alpha-cristobalite SiO2 (101) surface carrying 4.9 × 10¹⁴ single silanols/cm², band of the bend of CH bonded to two C (mixed with the motion of the slab's own bonds; the 8th highest in wavenumber of 8 such; one mode per cell) at the reacting site after the step O-H* + SiPh(OMe)3 → O-SiPh(OMe)2* + MeOH, simulation cell of 1.6 nm²; r2SCAN+rVV10 (remark: not checked against measurements; the product may have lower forms; less sure, as it couples to atoms that were held); infrared intensity per cell for polarization perpendicular to the surface 1.6 km/mol
H/Si(100)-(2×1) at 1 ML coverage (one H on each dimerized Si), band of the rock of CH2 bonded to two C (mixed with the rock of CH3 bonded to C; one mode per cell) at the reacting site after the step Si-H* + Ru(EtCp)(dmpd) → Si-Ru(EtCp)* + Hdmpd (dmpd = 2,4-dimethylpentadienyl), simulation cell of 1.2 nm²; GGA-PBEsol (remark: not checked against measurements; the product may have lower forms); infrared intensity per cell for polarization perpendicular to the surface 1.9 km/mol